Simulation summary

Task: estimate the HSE06 hybrid DFT result for the (Zr(Al)–Zr(Al)) defect complex in α-Al2O3 [#167] (charge +1, spin 1/2, about D3 symmetry, nucleus: O with 3 Al at 1.85 to 2.00 Å and 1 Zr at 2.02 Å, 2.02 Å from the atom with the most spin, mean of 6 alike) (remark: the sign means little, as η is near 1).
Answer: ¹⁷O nuclear quadrupole coupling e²Qq/h 2.48 MHz and asymmetry of the EFG tensor 0.90

Q: What does r2SCAN meta-GGA give for an O atom (bonded to 1 In and 3 Zn; 2.70 Å from the defect) at an O vacancy holding one H (charge -1; as H on metal; the missing O was bonded to 2 In and 2 Zn; nearest metals Zn at 1.9 Å, In at 2.1 Å, In at 2.3 Å, Zn at 2.7 Å and Zn at 3.2 Å) in amorphous indium-zinc oxide (1:2 In:Zn) (remark: not checked against measurements; a learned potential made the glass; it may ionize in a larger cell; metals trap two of the electrons, and in HSE06 such forms are almost never as stable as charge +1; without the cell's charged background, about 0.2 eV higher per unit of positive charge; with the core hole its sign may differ)?
A: The initial-state O 1s binding energy relative to the average for oxygen in the defect-free film is 0.44 eV and the O 1s BE shift (initial state only, same atom, defective minus pristine) is 0.04 eV.

Task: estimate the r2SCAN+rVV10 result for a single C adatom on Nb(100).
Answer: nearest Nb neighbor distance at the minimum-energy binding site 2.17 Å, adsorption height at the most stable site, measured from the clean surface's topmost atom 0.67 Å, Bader charge at the lowest-energy site -1.72 e and absolute Hirshfeld spin moment of the adatom at its most stable site 0.00 Bohr magnetons

Task: estimate the DFT (PBEsol) result for randomly distributed Mo_Zr substitutional defects in ZrN [#225] (Zr-site fraction 24%, overall site fraction 12.0/100).
Answer: D_calc 7.78 g/cm³ and ΔV/V_0 vs. the defect-free crystal with equal site count (uncertainty ≥ 0.5 percentage points) -3.9 %

Task: estimate the rev-vdW-DF2 result for the band of the antisymmetric N-C stretch of CH3 bonded to N (3 modes per cell) at the reacting site after the step La-O-H* + Hf(NMe2)4 → La-O-Hf(NMe2)3* + HNMe2 (earlier: LaCp3 binds at O-H and loses Cp as CpH, then H2O replaces the grafted group's Cp with OH, releasing CpH (twice)) on Q³ α-cristobalite SiO2(101) surface (4.9 SiOH nm⁻²) (A_cell = 1.6 nm²) (remark: such values missed their lab check in r2SCAN+rVV10; other bonds also changed, which the equation doesn't show; the product may have lower forms).
Answer: intensity-weighted average harmonic wavenumber 1142 cm^-1

Q: What does RPBE//rev-vdW-DF2 give for adsorbed C2H2 on RhAl(110) (mixed Al/Rh termination, Al precoverage 15.8 nm⁻²) (lateral cell area: 1.01 nm²) (remark: the same calculation in rev-vdW-DF2 missed its lab check on clean surfaces; the surface itself rearranges)?
A: The adsorption energy E_ads (negative = bound) is -1.09 eV and the ΔΔE_ads vs. clean surface (positive = weaker binding) is 0.61 eV.

Task: estimate the HSE06 on r2SCAN geometries result for an H atom (neighbours In at 1.86 Å (which has 4 O), In at 2.02 Å (5 O); nearest O at 2.75 and 2.78 Å) at an O vacancy holding two H (charge 0; as two H on metals; the missing O was bonded to 2 In, 1 Ga and 1 Zn; nearest metals In at 2.0 Å, In at 2.2 Å, Ga at 2.3 Å, Zn at 2.8 Å and Ga at 3.3 Å) in amorphous In-Ga-Zn oxide (In:Ga:Zn = 3:1:2) (remark: such values missed their lab check, which had only other elements; a learned potential made the glass; includes a lasting rearrangement of the glass).
Answer: nuclear quadrupole coupling constant C_Q of ²H 0.057 MHz and asymmetry η_Q of the quadrupole coupling tensor 0.20

Task: estimate the CCSD(T)//ωB97X-D3(BJ) result for the gas-phase dissociative ionization e⁻ + TiCp(NMe2) → Ti(NMe2) + Cp⁺ + 2 e⁻ (remark: not checked against measurements; a ground state's spin is unsure).
Answer: thermodynamic threshold energy at 0 K 13.02 eV

Task: estimate the r2SCAN meta-GGA result for an O atom (bonded to 4 In; 3.51 Å from the defect) at an O vacancy with one H 4.1 Å away (charge -1; as H on metal; the missing O was bonded to 2 In and 2 Zn; the metals nearest to the vacant site are Zn at 1.6 Å, In at 1.8 Å, In at 2.5 Å, In at 3.1 Å and Zn at 3.3 Å) in amorphous In-Zn oxide (In:Zn = 1:1) (remark: not checked against measurements; a learned potential made the glass; metals trap two of the electrons, and in HSE06 such forms are almost never as stable as charge +1; without the cell's charged background, about 0.2 eV higher per unit of positive charge; with the core hole its sign may differ).
Answer: initial-state O 1s binding energy relative to the average for oxygen in the defect-free film -0.24 eV and O 1s BE shift (initial state only, same atom, defective minus pristine) -0.06 eV

Q: What does binary-encounter-Bethe (BEB) theory on Hartree-Fock orbitals with an ωB97M-V threshold give for gaseous Ni(dmamp) (name: (1-dimethylamino-2-methyl-2-propoxo)nickel) (remark: not checked against measurements; Hartree-Fock's electronic state differs from DFT's, so it's rougher)?
A: The total electron-impact ionization cross section at 8 eV is 0.689 Å², the total electron-impact ionization cross section at 10 eV is 1.60 Å², the total electron-impact ionization cross section at 12 eV is 2.43 Å², the total electron-impact ionization cross section at 15 eV is 4.05 Å², the total electron-impact ionization cross section at 20 eV is 8.04 Å² and the total electron-impact ionization cross section at 30 eV is 14.4 Å².

Task: estimate the ωB97M-V/SMD//B3LYP-D4 result for the aqueous oxidation of the Ge-Ge bond of Ge(GeH3)2(OH)-GeH3 (a cluster model of germanium) by H2O2 (3 further explicit waters, etchant at 1 mol/L, one-step oxidation) (remark: this method missed its lab check; ωB97M-V's barriers for Ge and SiGe are far above those from measured etch rates).
Answer: gas-phase electronic term ΔE‡_gas of the Gibbs energy of activation at 25 °C 62.6 kJ/mol, implicit solvation term in ΔG‡ (25 °C) 33.4 kJ/mol, vibrational zero-point term in the activation Gibbs energy at T = 25 °C 0.7 kJ/mol and thermal enthalpy term ΔH‡_therm of the Gibbs energy of activation at 25 °C 0.3 kJ/mol

Task: estimate the r2SCAN meta-GGA result for the (W(Hf)–Al(Hf)) defect complex in m-HfO2 (lowest formation energy configuration for each q) (remark: not checked against measurements).
Answer: charge-state +1 relaxation volume, Fermi level pinned to the valence band edge -9.2 Å^3, relaxation volume at charge +1, Fermi level at the bottom of the conduction band -8.3 Å^3, biaxial strain coefficient of the formation energy ((001) plane, tensile strain positive) in charge state +1, Fermi energy at the valence-band maximum 294 meV/% and linear coefficient of E_f(ε) for uniaxial stress in the [100] direction, ε > 0 in tension, charge state +1, ε_F at the VBM 98 meV/%

Task: estimate the HSE06 + transition-state theory with a kT/h prefactor result for O-vacancy defect near the interface of an amorphous Hf0.5Zr0.5O2 film on amorphous SiO2 (1.3 Å into the amorphous Hf0.5Zr0.5O2 from interface 2, total charge +1, reaction: H in the O vacancy → the vacancy + H on a nearby anion) (remark: one path at one site in one model; not checked against measurements).
Answer: lg(k_f/s⁻¹), ZPE-corrected, at 125 °C -21.0, lg(k_f/s⁻¹), ZPE-corrected, at 400 °C -6.9, log10 of the ZPE-corrected reverse rate constant in s⁻¹ at 125 °C 8.7 and log10 of the ZPE-corrected reverse rate constant in s⁻¹ at 400 °C 10.6

Q: What does RPBE//rev-vdW-DF2 give for adsorbed SiCl4 on the Si-terminated tetragonal-phase MoSi2(112) slab with a preadsorbed CO coverage of 8.1 nm⁻² (lateral cell area: 1.24 nm²) (remark: the same calculation in rev-vdW-DF2 missed its lab check on clean surfaces; the surface itself rearranges; the layer rearranges into a lower form than its reference; an adsorbed state may be short-lived; the layer has a lower arrangement that the search missed; may include a further rebuilding of the surface)?
A: The adsorption energy E_ads (negative = bound) is 0.31 eV and the ΔΔE_ads vs. clean surface (positive = weaker binding) is 0.08 eV.

Q: What does HSE06+D3(BJ) give for a V_S–F complex near the a-HfO2/1L-WS2 interface (located in the single layer of WS2, 1.5 Å off interface #1) (remark: one site in one model; not checked against measurements)?
A: The binding energy of F relative to a free F atom (positive if bound), charge state 0 before and after binding is 4.02 eV, the binding energy of F relative to a free F atom (positive if bound), charge state -1 before and after binding is 3.75 eV, the binding energy (positive if bound) relative to a free F atom, Fermi level at the VBM of monolayer WS2 is 5.19 eV and the passivation energy relative to a free F atom (positive for binding), mid-gap Fermi level of monolayer WS2 is 4.16 eV.

Q: What does r2SCAN meta-GGA give for an added helium atom in amorphous Ti35Al15N50 (in one cell, at the most stable site, with nearby atoms Al 2.43, Al 2.53, N 2.63, Ti 2.70, N 2.72, Al 2.73, N 2.75, Ti 3.40 Å away) (remark: a most stable site has a host atom moved to another place, and a lower one may have been missed; a learned potential made the glass)?
A: The ω_min of the three He vibrational modes in the frozen-host approximation is 164 cm^-1, the second-highest of the three vibrational frequencies of He in the frozen host is 229 cm^-1 and the ν_max of the three He modes (host fixed) is 412 cm^-1.

Task: estimate the r2SCAN meta-GGA result for the point defect Ar(i) in cubic BN (remark: the spin is unsure; a lower state may be missing).
Answer: no. of unpaired e⁻ (charge +2) 0.0, no. of unpaired e⁻ (charge +1) 1, no. of unpaired e⁻ (charge 0) 0.0, no. of unpaired e⁻ (charge -2) 0.0 and on-site magnetic moment of Ar in the +1 charge state, integrated over the PAW sphere -0.02 Bohr magnetons

Q: What does r2SCAN+rVV10 give for the isolated Cr adatom on Rh(111) at an A step (square microfacet) (remark: this method missed its lab check on metal adatoms; the slab's magnetism may be an artefact)?
A: The adsorption energy at the base of the step, with respect to an isolated atom (negative means binding) is -4.227 eV.

Task: estimate the r2SCAN meta-GGA result for an O atom (bonded to 2 In and 1 Ga; 2.46 Å from the defect) at interstitial H (charge -1; as a hydroxyl; nearest metals Ga at 2.4 Å, In at 2.6 Å, Ga at 2.7 Å, Ga at 2.9 Å and Ga at 2.9 Å) in amorphous indium-gallium oxide (1:5 In:Ga) (remark: such values missed their lab check; a learned potential made the glass; metals trap two of the electrons, and in HSE06 such forms are almost never as stable as charge +1).
Answer: ¹⁷O NMR quadrupolar coupling parameter C_Q 4.97 MHz and asymmetry η_Q of the quadrupole coupling tensor 0.68

Q: What does r2SCAN meta-GGA give for an O atom (bonded to 3 In and 1 Ga; 2.68 Å from the defect) at an O vacancy (charge 0; the missing O was bonded to 2 In and 2 Ga; nearest metals In at 1.9 Å, Ga at 2.1 Å, Ga at 2.2 Å, In at 2.4 Å and Zn at 2.9 Å) in amorphous In-Ga-Zn-O (In:Ga:Zn = 2:1:2) (remark: such values missed their lab check; a learned potential made the glass; it may ionize in a larger cell)?
A: The ¹⁷O NMR quadrupolar coupling parameter C_Q is 1.93 MHz and the asymmetry η_Q of the quadrupole coupling tensor is 0.42.

Task: estimate the optB88-vdW//rev-vdW-DF2 result for the reaction Cu(hfac)(vtms)* → Cu(CF3C(O)CC(CF3)O)(vtms)* + H* on Al-terminated θ-CuAl2(001) precovered with 21.9 Cu per nm² (1.83 nm² cell, hfac: hexafluoroacetylacetonate, vtms: vinyltrimethylsilane, SiC5H12) (remark: the same calculation in rev-vdW-DF2 missed its lab check on clean surfaces' barriers; the surface itself rearranges; counts from the reactant's rearranged layer; the top may be too high, as its layer is in a higher form than the reactant's; the layer is metastable; the clean surface was searched harder than the layer; it binds differently on the clean surface).
Answer: transition-state destabilization relative to the clean surface, both energies referenced to the gas (positive = less stable) 1.52 eV

Q: What does rev-vdW-DF2 give for the band of the bend of NH bonded to two Si (mixed with the bend of CH bonded to two C and Ru; 2 modes per cell) at the reacting site after the step N-H* + Ru(EtCp)(dmpd) → N-Ru(EtCp)* + Hdmpd (dmpd = 2,4-dimethylpentadienyl) on β-Si3N4(0001) with 6.0 NH2/nm² and 6.0 NH/nm² (A_cell = 1.5 nm²) (remark: such values missed their lab check in r2SCAN+rVV10; the product may have lower forms)?
A: The intensity-weighted average harmonic wavenumber is 1182 cm^-1.

Task: estimate the r2SCAN meta-GGA result for interstitial H in cubic BAs [F-43m] (charge +1, Cs symmetry, atom: the defect's H, with 1 B and 1 As as neighbours).
Answer: on-site IFC along the stiffest principal axis (rest of the lattice fixed) 19.5 eV/Å², self-force constant along the middle principal axis with the rest of the lattice frozen 2.10 eV/Å² and decrease in harmonic zero-point energy on replacing hydrogen with deuterium 57 meV

Task: estimate the HSE06 ΔSCF on r2SCAN geometries result for a Ga atom (with a share of the trapped electrons; neighbours O at 1.86, 1.91 and 1.91 Å; nearest metal Ga at 2.41 Å; 1.0 Å from the defect) at an O vacancy with one H 2.2 Å away (charge -1; as H on metal; the missing O was bonded to 1 In and 2 Ga; the metals nearest to the vacant site are Ga at 1.0 Å, Ga at 1.8 Å, In at 2.7 Å, In at 3.0 Å and Zn at 3.4 Å) in amorphous In-Ga-Zn oxide (In:Ga:Zn = 2:1:1) (remark: not checked against measurements; a learned potential made the glass; metals trap two of the electrons, and in HSE06 such forms are almost never as stable as charge +1; without the cell's charged background, about 0.2 eV higher per unit of positive charge).
Answer: Ga 2p BE shift vs. mean Ga BE of the defect-free film -0.55 eV

Task: estimate the r2SCAN+rVV10 result for Tm-substituted polar orthorhombic ZrO2 with Tm on 6.25% of cation sites and 1.56% of the O sites vacant to compensate it (zero external stress, single Zr30Tm2O63 SQS cell, concerted ferroelectric switching by O migration across the cation layers via Pbcm) (remark: this method missed its lab check; real films switch at far lower fields).
Answer: ideal coercive field from the steepest point of the switching energy profile, forward 15.3 MV/cm and ideal coercive field from the steepest point of the switching energy profile, backward 14.0 MV/cm

Task: estimate the PBEsol on HSE06 geometries result for the point defect Na(C) in cubic diamond (C) (charge -1, spin 1, about C2v symmetry, nucleus: C with 4 C at 1.47 to 1.55 Å, 1.47 Å from the atom with the most spin, mean of 6 alike) (remark: not a gapped ground state in this method).
Answer: ¹³C isotropic hyperfine parameter a_iso -6.86 MHz, dipolar ¹³C hyperfine coupling constant T (A∥ = a_iso + 2T) -0.59 MHz and N↑ − N↓ in the atom's Voronoi cell 0.004 electrons

Task: estimate the RPBE on r2SCAN geometries result for Pd on Al's site in OsAl [Pm-3m] (remark: not checked against measurements).
Answer: dissolution energy of Pd with elemental bulk Pd and Al as reference states 2.04 eV

Q: What does r2SCAN meta-GGA give for an O atom (bonded to 3 Ga; 2.42 Å from the defect) at an O vacancy (charge +2; the missing O was bonded to 4 Ga; nearest metals Ga at 2.0 Å, Ga at 2.1 Å, Ga at 2.5 Å, Ga at 2.7 Å and Ga at 3.1 Å) in am-Ga2O3 (remark: such values missed their lab check; a learned potential made the glass)?
A: The ¹⁷O NMR quadrupolar coupling parameter C_Q is 6.05 MHz and the asymmetry η_Q of the quadrupole coupling tensor is 0.72.

Task: estimate the LAK on r2SCAN geometries result for an In atom (bonded to 6 O at 2.10 to 2.33 Å) in amorphous indium-gallium oxide (1:2 In:Ga) (non-defective cell, melt-quench realization 4) (remark: such values missed their lab check, which had only other elements; a learned potential made the glass).
Answer: indium-115 quadrupolar coupling C_Q -153 MHz

Q: What does r2SCAN meta-GGA give for S hopping between interstitial positions in wurtzite BeO (path: the lowest for long-range travel, charge -2) (remark: not checked against measurements)?
A: The migration barrier is 3.64 eV, the migration volume (positive if pressure raises the barrier) is 2.8 Å^3, the rate of change of the diffusion barrier with equibiaxial tensile strain in the (001) plane is -251 meV/%, the lowest (signed) strain coefficient of the migration energy among orientations, under uniaxial tension along [100] is -239 meV/% and the max. dE_m/dε over orientations (uniaxial stress ∥ [100], tensile ε > 0) is 75 meV/%.

Task: estimate the RPBE ΔSCF on r2SCAN+rVV10 geometries result for a Co atom (in C11H10Co2O5; bonded to 4 C, and to 3 Cu of the surface) of the adsorbed product of the step CCTBA → CO* + C11H10Co2O5* (CCTBA dissociates at its Co-C bond) on pristine copper (111) substrate (adsorbate coverage of 1.14 per nm²) (remark: its lab check passed, but had no case like this; its calibration, in a metal, may not carry over; the product may have lower forms; less sure for a transition metal in a compound).
Answer: BE(Co 2p3/2) relative to the Fermi edge with single-line experimental calibration 779.32 eV

Q: What does HSE06 hybrid DFT give for a Si dangling bond (backed by two Si and one O) with added Cl near the interface of Al2O3 on Si(001) (0.6 Å into the Si from interface 1, the upper (001) face of Si against Al2O3) (remark: one site in one model)?
A: The net spin moment of the cell at charge 0 is 0.00 Bohr magnetons, the shortest bond length of the Cl atom, to Si, charge state 0 is 2.089 Å and the atomic charge of Cl in the intrinsic atomic orbital basis, charge state 0 is -0.25 e.